## amorphous InGaZnO4, O atom (of a hydroxyl; neighbours Zn at 1.96 Å (which has 4 O), Ga at 2.08 Å (5 O), Zn at 2.31 Å (5 O); H at 0.970 Å; 0.97 Å from the defect) at interstitial H (charge -1; as a hydroxyl; nearest metals Zn at 2.4 Å, Ga at 2.4 Å, Zn at 2.7 Å, In at 3.1 Å and In at 3.3 Å)
HSE06 on r2SCAN geometries results
remark: such values missed their lab check; a learned potential made the glass; metals trap two of the electrons, and in HSE06 such forms are almost never as stable as charge +1; includes a lasting rearrangement of the glass
¹⁷O C_Q: -6.71 MHz
quadrupolar asymmetry parameter η$_{Q}$: 0.29

## amorphous In-Ga-Zn oxide (In:Ga:Zn = 1:2:1), O atom (bonded to 3 In and 1 Ga; 2.76 Å from the defect) at interstitial H (charge +1; as a hydroxyl; nearest metals Ga at 2.4 Å, Zn at 2.7 Å, In at 2.7 Å, Ga at 2.8 Å and In at 3.0 Å)
r2SCAN results
remark: such values missed their lab check; a learned potential made the glass; the sign means little, as η is near 1
¹⁷O C_Q: -3.18 MHz
quadrupolar asymmetry parameter η$_{Q}$: 0.90

## amorphous In-Zn oxide (In:Zn = 1:3), O atom (bonded to 1 In and 3 Zn at 1.97 to 2.46 Å), defect-free, quenched sample 1
HSE06 on r2SCAN geometries results
remark: such values missed their lab check; a learned potential made the glass
¹⁷O C_Q: 4.58 MHz

## amorphous indium gallium zinc oxide with an atomic ratio of In:Ga:Zn = 3:1:2, O atom (bonded to 1 In and 4 Zn; 2.91 Å from the defect) at an O vacancy holding two H (charge +2; as one H on metal and a hydroxyl; the missing O was bonded to 2 In, 1 Ga and 1 Zn; nearest metals In at 2.0 Å, In at 2.2 Å, Ga at 2.2 Å, Zn at 2.9 Å and Ga at 3.4 Å)
LAK on r2SCAN geometries results
remark: such values missed their lab check; a learned potential made the glass
¹⁷O C_Q: 1.45 MHz

## amorphous In-Zn oxide (In:Zn = 2:1), O atom (bonded to 4 In at 2.15 to 2.19 Å), defect-free, quenched sample 2
r2SCAN results
remark: such values missed their lab check; a learned potential made the glass
¹⁷O C_Q: 2.02 MHz
quadrupolar asymmetry parameter η$_{Q}$: 0.82

## amorphous ternary oxide containing indium and gallium in a mole ratio of 2 to 1, O atom (bonded to 3 In; 3.86 Å from the defect) at interstitial H (charge -1; as a hydroxyl; nearest metals Ga at 2.4 Å, In at 2.5 Å, Ga at 2.6 Å, In at 2.6 Å and In at 2.7 Å)
HSE06 on r2SCAN geometries results
remark: such values missed their lab check; a learned potential made the glass; metals trap two of the electrons, and in HSE06 such forms are almost never as stable as charge +1
¹⁷O C_Q: -2.20 MHz

## amorphous ternary oxide containing indium and zinc in a mole ratio of 5 to 1, O atom (bonded to 3 In; 2.99 Å from the defect) at interstitial H (charge -1; as a hydroxyl; nearest metals In at 2.4 Å, In at 2.7 Å, In at 2.7 Å, In at 2.7 Å and In at 2.8 Å)
r2SCAN results
remark: such values missed their lab check; a learned potential made the glass; it may ionize in a larger cell; metals trap two of the electrons, and in HSE06 such forms are almost never as stable as charge +1
¹⁷O C_Q: 5.13 MHz
quadrupolar asymmetry parameter η$_{Q}$: 0.29

## amorphous In-Ga oxide (In:Ga = 3:1), O atom (bonded to 4 Ga at 1.91 to 2.05 Å), defect-free, quenched sample 1
HSE06 on r2SCAN geometries results
remark: such values missed their lab check; a learned potential made the glass
¹⁷O C_Q: 2.68 MHz

## Ga$_{2}$O$_{3}$ in the amorphous phase, O atom (bonded to 3 Ga; 2.84 Å from the defect) at interstitial H (charge -1; as a hydroxyl; nearest metals Ga at 2.2 Å, Ga at 2.7 Å, Ga at 3.0 Å, Ga at 3.2 Å and Ga at 3.3 Å)
r2SCAN results
remark: such values missed their lab check; a learned potential made the glass; metals trap two of the electrons, and in HSE06 such forms are almost never as stable as charge +1; includes a lasting rearrangement of the glass
¹⁷O C_Q: 5.98 MHz
quadrupolar asymmetry parameter η$_{Q}$: 0.27

## amorphous In-Ga-Zn oxide (In:Ga:Zn = 3:1:1), O atom (bonded to 3 In and 1 Zn at 1.98 to 2.44 Å), defect-free, quenched sample 3
r2SCAN results
remark: such values missed their lab check; a learned potential made the glass
¹⁷O C_Q: 1.72 MHz
quadrupolar asymmetry parameter η$_{Q}$: 0.46

## amorphous indium gallium zinc oxide with an atomic ratio of In:Ga:Zn = 5:1:6, O atom (bonded to 1 In, 1 Ga and 2 Zn; to 1 Ga and 2 Zn without the defect; 2.44 Å from the defect) at interstitial H (charge -1; as H on metal; nearest metals Ga at 1.6 Å, Ga at 2.4 Å, Zn at 2.4 Å, Zn at 2.9 Å and In at 3.2 Å)
r2SCAN results
remark: such values missed their lab check; a learned potential made the glass; usually not the lowest form at this charge
¹⁷O C_Q: -3.38 MHz
quadrupolar asymmetry parameter η$_{Q}$: 0.49

## amorphous ternary oxide containing indium and zinc in a mole ratio of 1 to 1, O atom (bonded to 2 In and 1 Zn; 2.77 Å from the defect) at an O vacancy holding two H (charge +2; as one H on metal and a hydroxyl; the missing O was bonded to 4 In; nearest metals In at 2.0 Å, In at 2.1 Å, In at 2.4 Å, In at 2.6 Å and In at 3.5 Å)
LAK on r2SCAN geometries results
remark: such values missed their lab check; a learned potential made the glass
¹⁷O C_Q: 4.37 MHz